PBE+D3(BJ) predicts that a neutral Ba vacancy in BaAg2As2 in I4/mmm (25-atom cell) has a density of states within about 0.4 eV of the Fermi level of 0.284 states/eV per atom.

vdW-DF-cx gives WMoO6 in Imma a formation energy of -2.15 eV per atom.

PBE predicts that Ti2NbAl8 in Cm has a volume of 16.1 Å³ per atom.

EAM (force field) predicts that the (010) surface plane of TiCoNi2Al2 in Amm2 (8.1 Å film) has a surface energy of 1.38 J/m².